We ran LDA on zinc-blende CuBr (remark: doubtful: it includes the strain energy of another functional's geometry) and found that its energy relative to the Pa-3 structure is -27.16 meV/atom.